Computed values

Compound  System  Theory  Remark  Result
H<sub>2</sub>O<sub>2</sub>* → 2 OH* on N(CH<sub>3</sub>)<sub>2</sub>-precovered Mo(110) (4.5 N(CH<sub>3</sub>)<sub>2</sub>/nm²)  supercell area of 1.12 nm²  harmonic transition-state theory on r2SCAN+rVV10//rev-vdW-DF2  the same calculation in rev-vdW-DF2 missed its lab check on clean surfaces' barriers; the layer rearranges into a higher form than its reference, and a lower one may exist; any barrier to entering the layer is left out; only an estimate, as no saddle converged  log₁₀ of the reaction probability per gas-surface collision at 300 °C, without blocking by the layer 0.0
Rh(CH<sub>2</sub>CHCH<sub>2</sub>)<sub>3</sub>* → Rh(CH<sub>2</sub>CHCH<sub>2</sub>)<sub>2</sub>(CH<sub>2</sub>CHCH)* + H* on Rh(111) already carrying 10.2 × 10¹⁴ O adatoms/cm²  supercell area of 1.57 nm²  harmonic transition-state theory on RPBE//rev-vdW-DF2  any barrier to entering the layer is left out; may be too fast, as any rise to the separated fragments isn't counted  log₁₀ of the reaction probability per gas-surface collision at 300 °C, without blocking by the layer -15.6
surface reaction O<sub>2</sub>(a) → 2 O(a) on ruthenium (10-15) precovered with 1.2 dmpd per square nanometre  1.69 nm² cell, dmpd: 2,4-dimethylpentadienyl  harmonic transition-state theory on rev-vdW-DF2  this method missed its lab check on clean surfaces' barriers; any barrier to entering the layer is left out  log₁₀ of the reaction probability per gas-surface collision at 300 °C, without blocking by the layer 0.0
scission of surface-bound SiH(CH<sub>3</sub>)<sub>3</sub> into surface-bound SiH(CH<sub>3</sub>)<sub>2</sub> and CH<sub>3</sub> on Ir(111) predosed with Si to 7.8 atoms/nm²  supercell area of 1.03 nm²  harmonic transition-state theory on RPBE//rev-vdW-DF2  may be too fast, as any rise to the separated fragments isn't counted  log10 of the probability of reaction per surface impingement from the gas at 300 °C -18.0